DFT results

V$_{2}$Pb intermetallic in I4/mmm, #139 | vdW-DF3-opt1 (remark: without LO-TO splitting) | highest zone-center phonon 259 cm-1
KSe$_{8}$ (potassium selenide) in I4/mmm, #139 | MACE-MPA-0 (machine-learned potential) (remark: without LO-TO splitting) | highest zone-center phonon 345 cm-1
Hg5 Se4 Te1 in R$\bar{3}$m, #166 | r2SCAN meta-GGA (remark: without LO-TO splitting) | highest zone-center phonon 135 cm-1
ZnNbCu$_{4}$ intermetallic in F$\bar{4}$3m, #216 | DFT (PBEsol) (remark: without LO-TO splitting) | highest zone-center phonon 380 cm-1
TiOsCoGa intermetallic in F$\bar{4}$3m, #216, on the lattice of TiFeCoGa | SevenNet-0 (machine-learned potential) (remark: without LO-TO splitting) | highest zone-center phonon 238 cm-1
Cs$_{3}$InP$_{2}$ (cesium indium phosphide) in Ibam, #72 | r2SCAN meta-GGA (remark: without LO-TO splitting) | highest zone-center phonon 262 cm-1
Cd1 S2 Te3 Zn4 in R3m, #160 | HSE06 hybrid DFT (remark: without LO-TO splitting) | highest zone-center phonon 321 cm-1
CsAg$_{2}$RhF$_{6}$ (cesium silver rhodium fluoride) in R$\bar{3}$, #148, +1.6% uniaxial strain along [11-20], other dimensions held | DFT (PBEsol) (remark: without LO-TO splitting) | highest zone-center phonon 492 cm-1
Cd3 Pb1 Se3 Te1 in Pmm2, #25, +3% biaxial strain in the (010) plane | DFT (PBEsol) (remark: without LO-TO splitting) | highest zone-center phonon 172 cm-1
BaMg$_{2}$O$_{3}$ (barium magnesium oxide) in Immm, #71 | PET-OMAD-S (machine-learned potential) (remark: without LO-TO splitting) | highest zone-center phonon 515 cm-1
Pd$_{5}$Pt intermetallic in P4/mmm, #123 | DFT (PBEsol) (remark: without LO-TO splitting) | highest zone-center phonon 224 cm-1
B1 Br1 Cl1 I1 in P2$_{1}$/m, #11, at 1 GPa | r²SCAN+D3(BJ) (remark: without LO-TO splitting) | highest zone-center phonon 881 cm-1
NaLi3S2 in P-4m2 | DFT (PBEsol) (remark: without LO-TO splitting) | highest zone-center phonon 436 cm-1
Hg2 S2 Te3 Zn3 in R3m, #160 | DFT (PBEsol) (remark: without LO-TO splitting) | highest zone-center phonon 310 cm-1
Ge1 P1 V1 in I4mm, #107 | HSEsol (remark: without LO-TO splitting) | highest zone-center phonon 368 cm-1
BaLa$_{2}$Se$_{3}$ (barium lanthanum selenide) in P$\bar{3}$m1, #164 | PET-MAD-S 1.6 (machine-learned potential) (remark: without LO-TO splitting) | highest zone-center phonon 170 cm-1
InAu$_{2}$Sb (indium gold antimonide) in Pm, #6, +0.75% uniaxial strain along [010] | HSE06 hybrid DFT (remark: doubtful: it relaxed to a cell whose proportions differ from the given one's by over 8%; without LO-TO splitting) | highest zone-center phonon 140 cm-1
Ta2S5 in Cmmm | DFT (PBEsol) (remark: without LO-TO splitting) | highest zone-center phonon 418 cm-1
Zn2PbO4 in Fd-3m, on the lattice of Ni2PbO4 | SevenNet-0 (machine-learned potential) (remark: without LO-TO splitting) | highest zone-center phonon 582 cm-1
RbTaF$_{6}$ (rubidium tantalum fluoride) in Fm$\bar{3}$m, #225, +1% uniaxial strain along [111] | r2SCAN meta-GGA (remark: without LO-TO splitting) | highest zone-center phonon 693 cm-1
CsLiCu$_{2}$Br$_{4}$ (cesium lithium copper bromide) in I222, #23, -0.5% uniaxial strain along [100] | DFT (PBEsol) (remark: without LO-TO splitting) | highest zone-center phonon 313 cm-1
Ga3AlAs2Sb2 in Pmm2 | r2SCAN meta-GGA (remark: without LO-TO splitting) | highest zone-center phonon 355 cm-1
Pd3In in Pm-3m, -1.5% biaxial strain in the (111) plane | MACE-MPA-0 (machine-learned potential) (remark: without LO-TO splitting) | highest zone-center phonon 186 cm-1
Au2CdSnS3Se in Cm | r2SCAN meta-GGA (remark: without LO-TO splitting) | highest zone-center phonon 358 cm-1
ZnHgSe$_{2}$ (zinc mercury selenide) in P3m1, #156 | DFT (PBEsol) (remark: without LO-TO splitting) | highest zone-center phonon 220 cm-1
Cd$_{4}$PbS$_{5}$ (cadmium lead sulfide) in R3m, #160 | DFT (PBEsol) (remark: without LO-TO splitting) | highest zone-center phonon 300 cm-1
ZnSnF6 in P312 | vdW-DF2 (remark: without LO-TO splitting) | highest zone-center phonon 542 cm-1
Sc$_{3}$InGa$_{2}$N$_{6}$ (scandium indium gallium nitride) in Pmmm, #47 | PET-MAD-S 1.6 (machine-learned potential) (remark: without LO-TO splitting) | highest zone-center phonon 684 cm-1
Ge7 Si3 in R3m, #160, +2.4% biaxial strain in the (11-20) plane, other dimensions held | DFT (PBEsol) (remark: without LO-TO splitting) | highest zone-center phonon 434 cm-1
Cd4 S1 Se1 Te2 in P3m1, #156 | DFT (PBEsol) (remark: without LO-TO splitting) | highest zone-center phonon 265 cm-1
Br2 Ca1 O4 in Ccce, #68 | MACE-MPA-0+D3(BJ) (machine-learned potential) (remark: without LO-TO splitting) | highest zone-center phonon 701 cm-1
Ta$_{3}$N$_{2}$ (tantalum nitride) in R$\bar{3}$c, #167 | MACE-MPA-0 (machine-learned potential) (remark: without LO-TO splitting) | highest zone-center phonon 559 cm-1